Calculated properties

| Crystal | Symmetry | Theory | Energy of mixing from InAlO3 and GaAlO3 in the R32 structure [meV/atom] |
|---|---|---|---|
| ordered In0.5Ga0.5AlO3 | R3, No. 146 | DFT-LDA | 2.688 |